Formula; Case; Theory; Remark; Shortest O-Hf bond length between adsorbate and surface [angstrom]; Shortest donor-H-to-acceptor distance in O-H···F hydrogen bonds from the adsorbate [angstrom]; Largest change in Si–O bond distance upon adsorption [angstrom]; Largest change in O–H bond distance upon adsorption [angstrom]; Largest change in Si–C bond distance upon adsorption [angstrom]
SiMe3(OH) adsorbed on fluorinated monoclinic HfO2(-111), with 18.3 F per nm²; not dissociated, surface concentration 0.76E14 cm-2; r2SCAN+rVV10; "the surface is metastable, as it has a lower form; a bond of the surface opens"; 2.20; 1.56; 0.087; 0.031; -0.014